DFT results

r2SCAN with a full core hole gives an O atom (neighbours Zn at 1.84 Å (which has 4 O), In at 2.09 Å (5 O), In at 2.14 Å (5 O); 2.79 Å from the defect) at an O vacancy (charge +2; the missing O was bonded to 1 Ga and 3 Zn; nearest metals Zn at 1.8 Å, Ga at 2.0 Å, Zn at 2.8 Å, Zn at 2.8 Å and In at 3.5 Å) in low-density amorphous InGaZnO4 (5.24 g/cm³) (smeared by 1 eV, energy axis anchored to the peak position measured for ZnO) (remark: such values missed their lab check; a learned potential made the glass; includes a lasting rearrangement of the glass) an O K-edge absorption onset at a cross section of 0.25 Mb of 531.51 eV, an O K-edge XAS centroid (528–548 eV) of 538.67 eV, an O K-edge XAS peak position (1st of 3 peaks) of 533.1 eV, an O K-edge absorption peak energy (2nd of 3 peaks) of 537.7 eV and an O K-edge photoabsorption peak location (no. 3 of 3) of 544.6 eV.